compound, space group, system, theory, remark, result
Pd segregant at the Σ11 (113)[1-10] STGB in fcc Ir, -, "solute swapped for an Ir atom 1.3 Å from the plane of the boundary, one per 0.86 nm² of boundary area", r2SCAN, this method missed its lab check, segregation energy from a substitutional site in bulk Ir (negative if bound) -0.14 eV
the reaction TaI5* → TaI4* + I* on Si-terminated TaSi2(10-12) precovered with 3.9 N(CH3)2 per nm², -, 1.53 nm² cell, r²SCAN+rVV10//rev-vdW-DF2, the same calculation in rev-vdW-DF2 missed its lab check on clean surfaces' barriers; an adsorbed state may be short-lived; it may split as it lands; the surface itself rearranges, activation barrier from the adsorbed reactant 0.26 eV
"SiO2(101) (α-cristobalite, 4.9 single silanols/nm²)", -, "band of the O-H stretch of weakly hydrogen-bonded OH bonded to Si (the lower in wavenumber of 2 such; one mode per cell) at the reacting site before the step Hf-O-H* + AlMe3 → Hf-O-AlMe2* + CH4 (earlier: HfCl4 binds at O-H and loses Cl as HCl, then H2O replaces the grafted group's Cl with OH, releasing HCl (three times)), 1.6 nm² supercell", r²SCAN+rVV10, such values missed their lab check in r2SCAN+rVV10; rough for a hydrogen-bonded group, anharmonic wavenumber (Morse estimate) 3484 cm-1
diamond cubic Si, Fd-3m, "Ir on Si's site, charge +1", PBEsol (partly with r²SCAN force constants) + T-matrix, "not checked against measurements; from a small supercell, whose images affect the defect strongly", "lowest resonant phonon-scattering frequency (sharp or broad, from the scattering phase shifts) 2.1 THz"
cubic NiSi2, "Fm-3m, No. 225", "CaF2-type, under uniaxial tensile stress along [111]", RPBE, past the first instability in r2SCAN, true tensile stress (at 27.5% tensile strain) 21.8 GPa; true tensile stress (at 28.6% tensile strain) 21.9 GPa; true tensile stress (at 30% tensile strain) 21.8 GPa; true tensile stress (at 32.5% tensile strain) 20.9 GPa
cubic ordered Ga0.875Al0.125As, "F-43m, No. 216", "Ga-site W (W_Ga), ordered alloy, Wyckoff position 4a, coordinated by 4 As at an average distance of 2.46 Å", r2SCAN, -, Bader charge of the W atom (defect charge +1) 0.98 e; Bader charge of the W atom (defect charge -1) 0.76 e
"amorphous multicomponent oxide with In, Ga and Zn cations in a mole ratio of 2:1:2", -, "O atom (bonded to 1 In and 2 Zn; 3.53 Å from the defect) at an O vacancy holding one H (charge -1; as H on metal; the missing O was bonded to 1 In, 1 Ga and 1 Zn; nearest metals Ga at 1.5 Å, Zn at 1.9 Å, In at 2.0 Å, Zn at 3.4 Å and Zn at 3.7 Å)", LAK on r²SCAN geometries, "such values missed their lab check; a learned potential made the glass; it may ionize in a larger cell; metals trap two of the electrons, and in HSE06 such forms are almost never as stable as charge +1", quadrupole coupling C_Q of ¹⁷O 4.42 MHz
"free-standing Hf0.5Zr0.5O2 slab (parent phase: monoclinic P21/c, orientation: (001), cation layers: 6)", -, "Hf/Zr alternating planes, 2×1 cell, bare surfaces, 1 Sr_Hf and 1 V_O per 53 Å² cell, dopants in the subsurface cation layer of the face whose vacuum level was lower before doping", LDA on r²SCAN+rVV10 geometries, not checked against measurements; includes a lasting rearrangement of the host, solution energy (taking up rock-salt SrO and giving off monoclinic HfO2) 0.216 eV per Sr; change on doping in the vacuum-level step (face with the higher vacuum level before doping minus face with the lower vacuum level before doping) 0.43 eV
aqueous cleavage of the Si-H bond of SiH(CH3)2-H (a cluster model of hydrogen-rich SiC or SiCO) by F⁻, -, "plus 3 explicit H2O, etchant conc. 1 M, proceeding associatively", LC-ωPBE-D3(BJ)/SMD//B3LYP-D4, this method missed its lab check; a structure keeps a stray imaginary mode, "Gibbs energy of the first intermediate relative to the separated reactants (adduct, 25 °C) 92.3 kJ/mol"
reaction of GeH2(NH2)2 with NH3 to form GeH(NH2)3 and H2 in the gas phase, -, -, PBE0-D3(BJ)//ωB97X-D3(BJ), -, reaction enthalpy at 298 K -10.1 kJ/mol
surface-hydroxylated alpha-Al2O3(0001) with bridged OH groups at an areal density of 15.3 nm⁻², -, "ordered monolayer of the silanetriol C11H24O3Si (O-H* + R-Si(OH)3 → O-Si(OH)2R* + H2O, R = undec-10-enyl), areal density 5.11 nm⁻², 1-molecule supercell", r²SCAN+rVV10 on rev-vdW-DF2 geometries, not checked against measurements; the silanes aren't cross-linked, "reaction energy per molecule (from the uncoated surface and the gas, negative if favourable) -0.81 eV"
"clean, symmetrically dimerized (2×1) diamond(100) surface", -, "surface C atom (bonded to H and 3 C; 0.1 Å above the adsorbate-free surface's top heavy atom) beside reacted MeOH (split into CH3O (on C) and H (on C)), surface coverage 0.99 nm⁻²", r²SCAN on r²SCAN+rVV10 geometries, other products may be lower, "Bader charge of C (ground state) 0.01 e; Bader charge of C (with the core hole, counting its charge) -0.95 e"
"2H-MoTe2 (monolayer, free-standing), defect: CH3_Te", -, -, HSE06, the defect holds the carrier little better than the perfect sheet does; the same atoms are lower as another defect; such values missed their lab check, transition level above valence band (-1/-2) 1.91 eV; transition level below conduction band (-1/-2) -0.34 eV; transition level relative to the vacuum level (-1/-2) -3.31 eV
"amorphous multicomponent oxide with In, Ga and Zn cations in a mole ratio of 1:2:1", -, "Ga atom (bonded to 4 O at 1.82 to 1.89 Å), non-defective cell, melt-quench realization 5", r2SCAN, such values missed their lab check; a learned potential made the glass, quadrupole coupling C_Q of ⁷¹Ga 19.7 MHz; field-gradient asymmetry η 0.18
Sb on the Si site at the coincidence interface between B20 CoSi(001) and N-terminated TiN(111), -, "solute at the most open of the Si sites, 1.15 nm² of interface per solute, matching 6:15 surface unit cells, rotated 0°, TiN at 1.5% and -2.4% strain", r2SCAN, "not checked against measurements; an idealized interface, with no sites tried inside the TiN; r2SCAN probably overstates its magnetism; may not be fully relaxed; the host has moments that may be an artifact; the interface was relaxed in a higher electronic state", segregation energy from a substitutional site in bulk CoSi (negative if bound) -1.40 eV
MFM capacitor of tetragonal (P4mm) PbZr0.5Ti0.5O3 (001) with its TiC(001) top and bottom electrodes shorted, -, "17 cation planes thick, ending in (Zr,Ti)O2, ordered alloy, rock-salt TiC strained to fit the film, abrupt single-domain model, at the interface that the polarization points toward", r²SCAN+rVV10, not checked against measurements; the electrode is strained by up to 7.7%, distance from the film's outermost cations to the electrode's first plane 2.29 Å; buckling of the electrode's first plane 0.33 Å; Bader charge of the nearer half of the electrode -0.22 e/nm²; mean Bader charge of the film's outermost O -1.29 e; greatest height of the film's O beyond its outermost cations -0.19 Å